Within DFT (PBEsol), disodium hexafluorozirconate (P-31m) is found to have a low-frequency dielectric constant of 6.3.

LuScCu$_{2}$O$_{2}$S$_{2}$ (P4mm) was studied in DFT (PBEsol), where its low-frequency dielectric constant equals 31.6.